Nb₃BiNa₁₁KO₁₆ in P1 by r2SCAN => formation energy -2.2 eV/atom
magnesium orthosilicate (Mg₂SiO₄) in R3̄ by r2SCAN => formation energy -3.0 eV/atom [measured: Mg2SiO4 (Pnma): formation enthalpy = -2174 kJ/mol (298 K)]
AlY₃ in Pm3̄m by PBEsol => formation energy -0.2 eV/atom
In₇Bi₂Se₁₂ in R3̄m, NM calculation by r²SCAN+rVV10 => formation energy -0.6 eV/atom
Hf5Ge3B in P63/mcm by PBEsol => formation energy -0.8 eV/atom
K2NiF4-type ZrSr₂O₄ by r2SCAN => formation energy -3.4 eV/atom
SnMg₂Se₄ in P2/m by r2SCAN => formation energy -1.0 eV/atom
Pt₈Ba₂K in Cm, NM calculation by r2SCAN => formation energy -0.6 eV/atom
CoMn₂V₂Ti in P3̄m1 by r2SCAN => formation energy -0.2 eV/atom
ordered MoTe₁.₅Se₀.₅ in P2₁/m by r²SCAN+rVV10 => formation energy -0.4 eV/atom
Ca5Pd2As in I4/mcm by r2SCAN => formation energy -0.8 eV/atom
LiSbTe2 in R-3m by r²SCAN+rVV10 => formation energy -0.5 eV/atom
Sc3SiB6 in Pmma by PBEsol => formation energy -0.7 eV/atom
Sn₄Cu₅ in C2 by r2SCAN => formation energy 0.0 eV/atom
Mo₃N₄ in P6₃/m by r2SCAN => formation energy -0.4 eV/atom
VN in P63/mmc by r2SCAN => formation energy -1.3 eV/atom [measured: VN (Fm-3m): formation enthalpy = -217.2 kJ/mol (298 K)]